Benchmark for Cs3Bi (Fm-3m)

Band gap. Measurements give 0.55 eV (β). Calculations give 0.90 eV with GW (G₀W₀@LDA), 0.53 eV with DFT (LDA), 0.38 eV with DFT-PBEsol, 1.05 eV with GW (G₀W₀@PBE), 0.79 eV with r2SCAN+D4, 1.10 eV with mBJ, 0.80 eV with DFT (r2SCAN), 0.20 eV with DFT-PBE, 0.25 eV with WC, 0.41 eV with PBE+D3(BJ), 0.96 eV with hybrid DFT (HSE06), 0.92 eV with r2SCAN+rVV10, 0.28 eV with AM05 and 0.76 eV with GW (G₀W₀@PBEsol).

Lattice constant a. Experiment gives 9.31 Å (BiF3 type). Calculations give 9.518 Å with DFT-PBE, 9.375 Å with DFT (r2SCAN) and 9.19 Å with DFT-PBEsol.

Density. In the lab it is 4.92 g/cm³ (β). Calculations give 5.196 g/cm³ with DFT-PBEsol, 4.84 g/cm³ with hybrid DFT (HSE06), 5.15 g/cm³ with r2SCAN+rVV10, 4.909 g/cm³ with DFT (r2SCAN) and 4.682 g/cm³ with DFT-PBE.